First-principles data

formula  symmetry  case  method  remark  theoretical bandgap [eV]  expt.
10H-zinc(II) sulfide  -  +0.75% [11-20]/[1-100] shear strain  GW (G0W0 from r²SCAN)  doubtful: the k-mesh, or the interpolation on it, may be too coarse  3.6  unstrained ZnS (sphalerite, F-43m): band gap = 3.54 eV (298 K)
orthorhombic RhPd3 intermetallic  Pmmn  keeping the RhNi3 lattice  HSEsol  -  0.0  -
tetragonal CaPdBN  P4/nmm  -  TPSS  -  0.0  -
ZnSnP2  Aem2  -  evGW0@r²SCAN  -  1.4  ZnSnP2 (chalcopyrite, I-42d): band gap = 1.45 eV